{"formula": "yttrium ruthenium oxide (YRu2O6)", "sg": "P-31m", "case": "(10-12) slab", "xc": "DFT (r2SCAN)", "surface energy γ [J/m2]": 1.31}
{"formula": "PtB", "sg": "R-3m", "case": "(10-11) surface", "xc": "DFT (r2SCAN)", "surface energy γ [J/m2]": 1.89}